DFT results

crystal	symmetry	case	theory	remark	result
MoSi2	I4/mmm	free-standing 2.94 nm thick (110) film, 13 atomic layers, with 5.6 F atoms/nm² adsorbed in an ordered layer on the top face, 300 K, current along [1-10]	RPBE on rescaled r²SCAN geometries	not checked against measurements	ballistic conductance per width 7.85 G₀/nm; ballistic conductance per cross-sectional area 0.205 ×10¹⁵ S/m²; ratio to the bulk's ballistic conductance per area 1.77; ratio to the bulk's conductivity (at the same constant relaxation time) 1.28; ratio to the clean film's ballistic conductance (along the same crystal direction) 0.940
Mo	Im-3m	substrate-free layer, 1.18 nm thick, parallel to the (111) plane, 13 atomic layers, with 5.8 F atoms/nm² adsorbed in an ordered layer on the top face, 300 K, current along [10-1]	r2SCAN	not checked against measurements	ballistic conductance per width (Fermi level shifted by -0.2 eV) 6.70 G₀/nm; ballistic conductance per width (Fermi level shifted by -0.1 eV) 6.66 G₀/nm; ballistic conductance per width (Fermi level shifted by +0.1 eV) 6.03 G₀/nm; ballistic conductance per width (Fermi level shifted by +0.2 eV) 5.24 G₀/nm
Al3Sc	Pm-3m	substrate-free layer, 3.07 nm thick, parallel to the (111) plane, 13 atomic layers, with 3.5 O atoms/nm² adsorbed in an ordered layer on the top face, 300 K, current along [10-1]	RPBE on rescaled r²SCAN geometries	not checked against measurements	ballistic conductance per width (Fermi level shifted by -0.2 eV) 15.4 G₀/nm; ballistic conductance per width (Fermi level shifted by -0.1 eV) 14.7 G₀/nm; ballistic conductance per width (Fermi level shifted by +0.1 eV) 13.6 G₀/nm; ballistic conductance per width (Fermi level shifted by +0.2 eV) 14.2 G₀/nm
Ni	Fm-3m	substrate-free layer, 1 nm thick, parallel to the (111) plane, 5 atomic layers, 300 K, current along [10-1]	r²SCAN on rescaled PBEsol geometries	not checked against measurements	ballistic conductance per width (Fermi level shifted by -0.2 eV) 18.5 G₀/nm; ballistic conductance per width (Fermi level shifted by -0.1 eV) 19.1 G₀/nm; ballistic conductance per width (Fermi level shifted by +0.1 eV) 19.7 G₀/nm; ballistic conductance per width (Fermi level shifted by +0.2 eV) 20.1 G₀/nm
TaC	Fm-3m	substrate-free layer, 0.67 nm thick, parallel to the (100) plane, 3 atomic layers, 300 K, current along [011]	PBEsol on rescaled r²SCAN geometries	not checked against measurements	ballistic conductance per width 8.60 G₀/nm; ballistic conductance per cross-sectional area 1.00 ×10¹⁵ S/m²; ratio to the bulk's ballistic conductance per area 0.923; ratio to the bulk's conductivity (at the same constant relaxation time) 0.748
Os	P63/mmc	substrate-free layer, 1.08 nm thick, parallel to the (0001) plane, 5 atomic layers, with 7.7 Cl atoms/nm² adsorbed in an ordered layer on the top face, 300 K, current along [11-20]	PBEsol + non-self-consistent spin-orbit coupling on rescaled r²SCAN geometries	not checked against measurements; the adsorbed atoms are so close that they probably repel and overlap	ballistic conductance per width 14.4 G₀/nm; ballistic conductance per cross-sectional area 1.04 ×10¹⁵ S/m²; ratio to the bulk's ballistic conductance per area 0.918; ratio to the bulk's conductivity (at the same constant relaxation time) 0.586; ratio to the clean film's ballistic conductance (along the same crystal direction) 0.687
Os2Al3	I4/mmm	free-standing 2.12 nm thick (001) film, 15 atomic layers, both faces Al-terminated and cut 1.26 Å above the next Os layer, 300 K, current along [110]	PBEsol + non-self-consistent spin-orbit coupling on rescaled r²SCAN geometries	not checked against measurements	ballistic conductance per width (Fermi level shifted by -0.2 eV) 21.3 G₀/nm; ballistic conductance per width (Fermi level shifted by -0.1 eV) 17.0 G₀/nm; ballistic conductance per width (Fermi level shifted by +0.1 eV) 12.1 G₀/nm; ballistic conductance per width (Fermi level shifted by +0.2 eV) 10.3 G₀/nm
TaN	Fm-3m	substrate-free layer, 1.14 nm thick, parallel to the (111) plane, 9 atomic layers, both faces Ta-terminated, 300 K, current along [10-1]	PBEsol + non-self-consistent spin-orbit coupling on rescaled r²SCAN geometries	not checked against measurements	ballistic conductance per width 13.5 G₀/nm; ballistic conductance per cross-sectional area 0.921 ×10¹⁵ S/m²; ratio to the bulk's ballistic conductance per area 0.585; ratio to the bulk's conductivity (at the same constant relaxation time) 0.332
NbP	I41md	substrate-free layer, 1.84 nm thick, parallel to the (100) plane, 11 atomic layers, 300 K, current along [010]	PBEsol on rescaled r²SCAN geometries	not checked against measurements; functionals differ widely on its moments; very sensitive to the Fermi level	ballistic conductance per width 4.27 G₀/nm; ballistic conductance per cross-sectional area 0.181 ×10¹⁵ S/m²; ratio to the bulk's ballistic conductance per area 2.81; ratio to the bulk's conductivity (at the same constant relaxation time) 1.51
TaSi2	P6222	substrate-free layer, 1.75 nm thick, parallel to the (0001) plane, 8 atomic layers, 300 K, current along [10-10]	RPBE on rescaled r²SCAN geometries	not checked against measurements	ballistic conductance per width 10.1 G₀/nm; ballistic conductance per cross-sectional area 0.442 ×10¹⁵ S/m²; ratio to the bulk's ballistic conductance per area 1.25; ratio to the bulk's conductivity (at the same constant relaxation time) 0.870
Co	Fm-3m	substrate-free layer, 3 nm thick, parallel to the (111) plane, 15 atomic layers, 300 K, current along [1-21]	RPBE on rescaled PBEsol geometries	not checked against measurements	ballistic conductance per width (Fermi level shifted by -0.2 eV) 44.8 G₀/nm; ballistic conductance per width (Fermi level shifted by -0.1 eV) 45.7 G₀/nm; ballistic conductance per width (Fermi level shifted by +0.1 eV) 49.9 G₀/nm; ballistic conductance per width (Fermi level shifted by +0.2 eV) 53.3 G₀/nm
PdSi	Pnma	substrate-free layer, 0.17 nm thick, parallel to the (010) plane, 1 atomic layer, 300 K, current along [100]	PBEsol on rescaled r²SCAN geometries	not checked against measurements; as cut, the layer is separate chains rather than a bonded sheet; partly reconstructed from the ideal cut	ballistic conductance per width 2.34 G₀/nm; ballistic conductance per cross-sectional area 1.06 ×10¹⁵ S/m²; ratio to the bulk's ballistic conductance per area 1.75; ratio to the bulk's conductivity (at the same constant relaxation time) 0.787
Ir	Fm-3m	substrate-free layer, 3.95 nm thick, parallel to the (110) plane, 29 atomic layers, 300 K, current along [001]	r2SCAN	not checked against measurements; a lower magnetic state may have been missed	ballistic conductance per width (Fermi level shifted by -0.2 eV) 62.8 G₀/nm; ballistic conductance per width (Fermi level shifted by -0.1 eV) 65.3 G₀/nm; ballistic conductance per width (Fermi level shifted by +0.1 eV) 69.3 G₀/nm; ballistic conductance per width (Fermi level shifted by +0.2 eV) 72.0 G₀/nm
RhAl	Pm-3m	free-standing 0.43 nm thick (111) film, 5 atomic layers, both faces Al-terminated, 300 K, current along [10-1]	PBEsol + non-self-consistent spin-orbit coupling on rescaled r²SCAN geometries	not checked against measurements	ballistic conductance per width 3.23 G₀/nm; ballistic conductance per cross-sectional area 0.584 ×10¹⁵ S/m²; ratio to the bulk's ballistic conductance per area 1.39; ratio to the bulk's conductivity (at the same constant relaxation time) 0.789
Al3Ir	P63/mmc	substrate-free layer, 0.83 nm thick, parallel to the (10-10) plane, 7 atomic layers, both faces Al-terminated, 300 K, current along [1-210]	r2SCAN	not checked against measurements	ballistic conductance per width 3.87 G₀/nm; ballistic conductance per cross-sectional area 0.360 ×10¹⁵ S/m²; ratio to the bulk's ballistic conductance per area 1.53; ratio to the bulk's conductivity (at the same constant relaxation time) 1.90
NiSi	Pnma	substrate-free layer, 1.28 nm thick, parallel to the (100) plane, 20 atomic layers, both faces Si-terminated and cut 0.87 Å above the next Ni layer, with 5.4 H atoms/nm² adsorbed in an ordered layer on the top face, 300 K, current along [010]	PBEsol on rescaled r²SCAN geometries	not checked against measurements	ballistic conductance per width 7.08 G₀/nm; ballistic conductance per cross-sectional area 0.430 ×10¹⁵ S/m²; ratio to the bulk's ballistic conductance per area 0.744; ratio to the bulk's conductivity (at the same constant relaxation time) 0.499; ratio to the clean film's ballistic conductance (along the same crystal direction) 0.809
NbAs	I41md	substrate-free layer, 1.73 nm thick, parallel to the (100) plane, 10 atomic layers, 300 K, current along [001]	RPBE on rescaled r²SCAN geometries	not checked against measurements; functionals differ widely on its moments; very sensitive to the Fermi level	ballistic conductance per width 2.33 G₀/nm; ballistic conductance per cross-sectional area 0.103 ×10¹⁵ S/m²; ratio to the bulk's ballistic conductance per area 4.67; ratio to the bulk's conductivity (at the same constant relaxation time) 3.16; share of the ballistic conductance in the majority spin channel 59 %
CuAl2	I4/mcm	substrate-free layer, 0.75 nm thick, parallel to the (101) plane, 12 atomic layers, both faces Al-terminated and cut 0.34 Å above the next Cu layer, with 4.3 F atoms/nm² adsorbed in an ordered layer on the top face, 300 K, current along [1-1-1]	r2SCAN	not checked against measurements	ballistic conductance per width 5.75 G₀/nm; ballistic conductance per cross-sectional area 0.595 ×10¹⁵ S/m²; ratio to the bulk's ballistic conductance per area 0.623; ratio to the bulk's conductivity (at the same constant relaxation time) 0.302; ratio to the clean film's ballistic conductance (along the same crystal direction) 0.923
OsAl	Pm-3m	substrate-free layer, 1.48 nm thick, parallel to the (110) plane, 7 atomic layers, 300 K, current along [001]	RPBE on rescaled r²SCAN geometries	not checked against measurements	ballistic conductance per width 22.1 G₀/nm; ballistic conductance per cross-sectional area 1.14 ×10¹⁵ S/m²; ratio to the bulk's ballistic conductance per area 0.928; ratio to the bulk's conductivity (at the same constant relaxation time) 0.701
HfSi2	Cmcm	substrate-free layer, 1.89 nm thick, parallel to the (110) plane, 32 atomic layers, both faces Si-terminated and cut 0.38 Å above the next Si layer, 300 K, current along [001]	PBEsol on rescaled r²SCAN geometries	not checked against measurements	ballistic conductance per width 6.20 G₀/nm; ballistic conductance per cross-sectional area 0.255 ×10¹⁵ S/m²; ratio to the bulk's ballistic conductance per area 0.606; ratio to the bulk's conductivity (at the same constant relaxation time) 0.304
W	Im-3m	free-standing 4.94 nm thick (110) film, 22 atomic layers, 300 K, current along [001]	PBEsol on rescaled r²SCAN geometries	not checked against measurements	ballistic conductance per width (Fermi level shifted by -0.2 eV) 60.1 G₀/nm; ballistic conductance per width (Fermi level shifted by -0.1 eV) 61.5 G₀/nm; ballistic conductance per width (Fermi level shifted by +0.1 eV) 69.9 G₀/nm; ballistic conductance per width (Fermi level shifted by +0.2 eV) 75.6 G₀/nm
Pt2Al3	P-3m1	free-standing 0.8 nm thick (10-10) film, 7 atomic layers, both faces Al-terminated, 300 K, current along [1-210]	r2SCAN	not checked against measurements	ballistic conductance per width (Fermi level shifted by -0.2 eV) 3.22 G₀/nm; ballistic conductance per width (Fermi level shifted by -0.1 eV) 2.95 G₀/nm; ballistic conductance per width (Fermi level shifted by +0.1 eV) 2.51 G₀/nm; ballistic conductance per width (Fermi level shifted by +0.2 eV) 3.81 G₀/nm
Pt2Si	I4/mmm	substrate-free layer, 3.08 nm thick, parallel to the (001) plane, 21 atomic layers, both faces Si-terminated, 300 K, current along [010]	r2SCAN	not checked against measurements	ballistic conductance per width 14.7 G₀/nm; ballistic conductance per cross-sectional area 0.369 ×10¹⁵ S/m²; ratio to the bulk's ballistic conductance per area 0.743; ratio to the bulk's conductivity (at the same constant relaxation time) 0.532
Ta2N	P-3m1	substrate-free layer, 0.7 nm thick, parallel to the (01-11) plane, 9 atomic layers, both faces Ta-terminated and cut 0.18 Å above the next N layer, 300 K, current along [2-1-10]	RPBE on rescaled r²SCAN geometries	not checked against measurements	ballistic conductance per width (Fermi level shifted by -0.2 eV) 3.68 G₀/nm; ballistic conductance per width (Fermi level shifted by -0.1 eV) 4.19 G₀/nm; ballistic conductance per width (Fermi level shifted by +0.1 eV) 3.60 G₀/nm; ballistic conductance per width (Fermi level shifted by +0.2 eV) 4.05 G₀/nm
Ta2Si	I4/mcm	substrate-free layer, 0.39 nm thick, parallel to the (101) plane, 6 atomic layers, both faces Ta-terminated and cut 0.34 Å above the next Si layer, 300 K, current along [010]	RPBE on rescaled r²SCAN geometries	not checked against measurements	ballistic conductance per width 3.42 G₀/nm; ballistic conductance per cross-sectional area 0.671 ×10¹⁵ S/m²; ratio to the bulk's ballistic conductance per area 1.67; ratio to the bulk's conductivity (at the same constant relaxation time) 1.71
ScAl	Pm-3m	substrate-free layer, 0.84 nm thick, parallel to the (100) plane, 5 atomic layers, both faces Al-terminated, 300 K, current along [010]	PBEsol on rescaled r²SCAN geometries	not checked against measurements	ballistic conductance per width (Fermi level shifted by -0.2 eV) 5.23 G₀/nm; ballistic conductance per width (Fermi level shifted by -0.1 eV) 5.32 G₀/nm; ballistic conductance per width (Fermi level shifted by +0.1 eV) 4.20 G₀/nm; ballistic conductance per width (Fermi level shifted by +0.2 eV) 3.60 G₀/nm
NbSi2	P6222	substrate-free layer, 1.62 nm thick, parallel to the (10-10) plane, 23 atomic layers, both faces Si-terminated and cut 0.66 Å above the next Si layer, 300 K, current along [1-210]	PBEsol + non-self-consistent spin-orbit coupling on rescaled r²SCAN geometries	not checked against measurements	ballistic conductance per width 4.55 G₀/nm; ballistic conductance per cross-sectional area 0.219 ×10¹⁵ S/m²; ratio to the bulk's ballistic conductance per area 0.607; ratio to the bulk's conductivity (at the same constant relaxation time) 0.336
TiSi2	Cmcm	free-standing 2.93 nm thick (010) film, 21 atomic layers, both faces Si-terminated and cut 1.99 Å above the next Ti layer, 300 K, current along [100]	r2SCAN	not checked against measurements	ballistic conductance per width (Fermi level shifted by -0.2 eV) 16.4 G₀/nm; ballistic conductance per width (Fermi level shifted by -0.1 eV) 15.7 G₀/nm; ballistic conductance per width (Fermi level shifted by +0.1 eV) 14.7 G₀/nm; ballistic conductance per width (Fermi level shifted by +0.2 eV) 13.8 G₀/nm
Al3Hf	I4/mmm	substrate-free layer, 0.66 nm thick, parallel to the (001) plane, D022 structure, 3 atomic layers, both faces Al-terminated, 300 K, current along [010]	RPBE on rescaled r²SCAN geometries	not checked against measurements	ballistic conductance per width (Fermi level shifted by -0.2 eV) 3.67 G₀/nm; ballistic conductance per width (Fermi level shifted by -0.1 eV) 3.88 G₀/nm; ballistic conductance per width (Fermi level shifted by +0.1 eV) 5.83 G₀/nm; ballistic conductance per width (Fermi level shifted by +0.2 eV) 6.11 G₀/nm
CoSi	P213	substrate-free layer, 0.76 nm thick, parallel to the (111) plane, 12 atomic layers, unlike faces with the top one Co-terminated and cut 0.71 Å above the next Si layer, with 3 F atoms/nm² adsorbed in an ordered layer on the top face, 300 K, current along [1-21]	PBEsol on rescaled r²SCAN geometries	not checked against measurements; functionals differ widely on its moments	ballistic conductance per width (Fermi level shifted by -0.2 eV) 3.30 G₀/nm; ballistic conductance per width (Fermi level shifted by -0.1 eV) 3.40 G₀/nm; ballistic conductance per width (Fermi level shifted by +0.1 eV) 2.36 G₀/nm; ballistic conductance per width (Fermi level shifted by +0.2 eV) 2.42 G₀/nm
TaAs	I41md	substrate-free layer, 0.59 nm thick, parallel to the (001) plane, 4 atomic layers, unlike faces with the top one Ta-terminated, with 8.4 F atoms/nm² adsorbed in an ordered layer on the top face, 300 K, current along the less conductive in-plane <100> axis	PBEsol on rescaled r²SCAN geometries	not checked against measurements	ballistic conductance per width 3.68 G₀/nm; ballistic conductance per cross-sectional area 0.489 ×10¹⁵ S/m²; ratio to the bulk's ballistic conductance per area 12.1; ratio to the bulk's conductivity (at the same constant relaxation time) 7.39; ratio to the clean film's ballistic conductance (along the same crystal direction) 1.06
Nb3Al	Pm-3n	substrate-free layer, 1.24 nm thick, parallel to the (100) plane, 9 atomic layers, both faces Al/Nb-terminated, 300 K, current along the more conductive in-plane <100> axis	PBEsol on rescaled r²SCAN geometries	not checked against measurements; functionals differ widely on its moments	ballistic conductance per width 8.71 G₀/nm; ballistic conductance per cross-sectional area 0.551 ×10¹⁵ S/m²; ratio to the bulk's ballistic conductance per area 0.569; ratio to the bulk's conductivity (at the same constant relaxation time) 0.434